DFT results

| formula | symmetry | system | functional | result |
|---|---|---|---|---|
| ordered CdTe0.25S0.75 | I-42m, tetragonal | - | the study of doping limits (r²SCAN, against HSE06's band edges) | E_pin(p-type) − E_VBM 0.05 eV; EC − EF at the n-type doping limit -0.81 eV; higher of the two doping limits, each measured into the gap from its band edge 0.05 eV |
| LiSmSe2 | I41/amd | - | r²SCAN+rVV10 | crystal density 5.43 g/cm³; E_hull (compound itself excluded from the hull) 14 meV per atom |
| Ta6Mo | C2/m | (112) surface | r²SCAN+rVV10 | work function Φ 4.90 eV |
| Ba2Sb2O5 | P21/m, monoclinic | - | hybrid DFT (HSE06) | theoretical band gap 3.40 eV |